Computed values

Li2Zr5O2 [#160]; r2SCAN; magnetic moment per atom 0.0 Bohr magnetons per atom
Ag2In2Te3Se [#5]; r²SCAN+rVV10; magnetic moment per atom 0.0 Bohr magnetons per atom
Cu2S [#225]; r2SCAN; magnetic moment per atom 0.0 Bohr magnetons per atom
Ni2Zr25Br48 [#160]; r²SCAN+rVV10 (remark: the magnetic order is undecided); magnetic moment per atom 0.0 Bohr magnetons per atom
HfAl2Ge [I4/mmm]; r2SCAN; magnetic moment per atom 0.0 Bohr magnetons per atom
RbAg2VO4 [#121]; r²SCAN+rVV10; magnetic moment per atom 0.0 Bohr magnetons per atom
Ti2Al2N [P-3m1]; r2SCAN; magnetic moment per atom 0.0 Bohr magnetons per atom
GdSnI8O23F [P1]; r²SCAN+rVV10 (remark: the magnetic order is undecided); magnetic moment per atom 0.2 Bohr magnetons per atom
LiMn2As [#115]; r2SCAN (remark: the magnetic order is undecided); magnetic moment per atom 0.9 Bohr magnetons per atom
VCr2C2H [#164]; PBEsol; magnetic moment per atom 0.0 Bohr magnetons per atom
PrPt [#62]; r2SCAN (remark: 4f moments left out); magnetic moment per atom 0.0 Bohr magnetons per atom
K2Sc3InSe6 [C2/m]; r2SCAN; magnetic moment per atom 0.0 Bohr magnetons per atom
NaLi3TiO4 [I41/a]; r²SCAN+rVV10; magnetic moment per atom 0.0 Bohr magnetons per atom
ZrGeSb [#129]; r2SCAN; magnetic moment per atom 0.0 Bohr magnetons per atom
GeO2 [#206]; r2SCAN; magnetic moment per atom 0.0 Bohr magnetons per atom
MoPoO5 [#2]; r2SCAN; magnetic moment per atom 0.0 Bohr magnetons per atom
Na8Si(SO4)6 [#147]; r²SCAN+rVV10; magnetic moment per atom 0.0 Bohr magnetons per atom
CaIr2Be2 [#139]; r2SCAN; magnetic moment per atom 0.0 Bohr magnetons per atom
LuNiB4 [#139]; r2SCAN; magnetic moment per atom 0.0 Bohr magnetons per atom
Y3NiSb3 [I-4m2]; r2SCAN; magnetic moment per atom 0.0 Bohr magnetons per atom
CuSiO3 [#51]; r²SCAN+rVV10; magnetic moment per atom 0.0 Bohr magnetons per atom
NaInHfTeSe6 [#5]; r²SCAN+rVV10; magnetic moment per atom 0.0 Bohr magnetons per atom
Ca4Hf3Ta2N10 [#12]; r2SCAN; magnetic moment per atom 0.0 Bohr magnetons per atom
Bi16HgZr15O56 [P1]; r2SCAN; magnetic moment per atom 0.0 Bohr magnetons per atom
Hf7Nb2N9 [I4mm]; r2SCAN; magnetic moment per atom 0.0 Bohr magnetons per atom
HfSi2N4 [#166]; HSE06; magnetic moment per atom 0.0 Bohr magnetons per atom
Si24O47 [#3]; r²SCAN+rVV10; magnetic moment per atom 0.0 Bohr magnetons per atom
SnV2O4 [#1]; r2SCAN; magnetic moment per atom 0.0 Bohr magnetons per atom
Mn3(PO4)2 [#14]; r²SCAN+U (remark: the magnetic order is undecided); magnetic moment per atom 0.4 Bohr magnetons per atom
CrSi2 [I4/mmm]; r2SCAN; magnetic moment per atom 0.0 Bohr magnetons per atom
(H3O)8CuSn4Cl23·32H2O [#1]; r²SCAN+rVV10; magnetic moment per atom 0.0 Bohr magnetons per atom
BaLu2Se4 [#62]; r²SCAN+rVV10; magnetic moment per atom 0.0 Bohr magnetons per atom